First-principles data

Task: estimate the r2SCAN result for cubic YMgCu4(110) surface (F-43m, cubic) (terminated by YMgCu2 over 2 Cu).
Answer: work function Φ 3.36 eV

Q: What does r2SCAN give for monoclinic Cu2RuO5(001) surface (C2/m, monoclinic) (terminated by O over Ru)?
A: The work function Φ is 5.93 eV.

Q: What does r2SCAN give for C15 ScIr2(111) surface (Fd-3m, cubic) (terminated by half a plane of Ir over Sc)?
A: The work function Φ is 3.32 eV.

Task: estimate the r2SCAN result for the (10-10) surface of Hf5Si3 (P63/mcm) (ending in Hf over Hf and Si).
Answer: work function Φ 3.64 eV

Q: What does r2SCAN give for CaBe2Ge2-type LaNi2As2(001) surface (terminated by Ni over 2 As)?
A: The work function Φ is 4.44 eV.

Q: What does r2SCAN give for the (001) surface of Mn13Si3 (P4mm) (ending in Mn over 2 Si, Mn, 4 Mn and Mn)?
A: The work function Φ is 3.96 eV.

Q: What does r2SCAN give for Heusler Au2ZrIn(110) surface (Fm-3m, cubic) (terminated by Au2ZrIn over Au2ZrIn)?
A: The work function Φ is 4.57 eV.

Task: estimate the r2SCAN result for the (001) surface of Sc5TiZn6 (Cmmm) (ending in 3 Zn over Sc2Ti).
Answer: work function Φ 4.21 eV

Q: What does r2SCAN give for skutterudite BaPt4Ge12(211) surface (terminated by Ge over Pt (out of Pt2Ge2), Ge, Ge and Ge)?
A: The work function Φ is 4.15 eV.

Task: estimate the r2SCAN result for hexagonal LaRh3B2(10-10) surface (P6/mmm, hexagonal) (terminated by B over 2 Rh).
Answer: work function Φ 5.21 eV

Task: estimate the r2SCAN result for hexagonal FeNi3(0001) surface (P63/mmc, hexagonal) (terminated by FeNi3 over FeNi3).
Answer: work function Φ 5.08 eV

Q: What does r2SCAN give for Heusler Cu2ZrAl(100) surface (terminated by 2 Cu over ZrAl)?
A: The work function Φ is 4.51 eV.

Task: estimate the r²SCAN+rVV10 result for tetragonal Ca2As(101) surface (I4/mmm, tetragonal) (terminated by Ca over Ca and As).
Answer: work function Φ 2.45 eV

Q: What does r2SCAN give for rhombohedral FeRh4Si2(01-12) surface (R-3m, rhombohedral) (terminated by 2 Rh over 2 Si)?
A: The work function Φ is 4.62 eV.

Q: What does r2SCAN give for alpha-PdBi2(010) surface (terminated by PdBi2 over PdBi2)?
A: The work function Φ is 4.27 eV.

Q: What does r2SCAN give for orthorhombic Cu2GeSeS2(101) surface (Imm2, orthorhombic) (terminated by SeS2 over Ge)?
A: The work function Φ is 6.12 eV.

Task: estimate the r2SCAN result for the (10-11) surface of Os (P63/mmc) (ending in Os over Os).
Answer: work function Φ 5.29 eV
In the lab, Os (P63/mmc) shows a work function of 5.93 eV (thermionic).

Q: What does r2SCAN give for rhombohedral Ca2MnIr3(10-11) surface (R-3m, rhombohedral) (terminated by Ca over MnIr2)?
A: The work function Φ is 2.05 eV.

Task: estimate the r2SCAN result for orthorhombic ordered Hf1.5Zr0.5Ga(111) surface (Fmm2, orthorhombic) (terminated by Hf over Ga and Zr).
Answer: work function Φ 3.69 eV

Task: estimate the r2SCAN result for tetragonal Sr5Ge3(101) surface (I4/mcm, tetragonal) (terminated by Sr over Sr and Ge).
Answer: work function Φ 2.19 eV

Q: What does r2SCAN give for tetragonal EuSi2(101) surface (I41/amd, tetragonal) (terminated by Eu over Si)?
A: The work function Φ is 2.49 eV.

Q: What does r2SCAN give for the (100) surface of TmNi4Cd (F-43m) (ending in 2 Ni over Tm)?
A: The work function Φ is 4.38 eV.

Task: estimate the r2SCAN result for the (001) surface of Ta5B2P (I4/mcm) (ending in half a plane of P over 2 Ta).
Answer: work function Φ 4.31 eV

Task: estimate the r2SCAN result for type-I clathrate Ba4Si23(110) surface (terminated by 2 Si over 2 Si and Si).
Answer: work function Φ 4.06 eV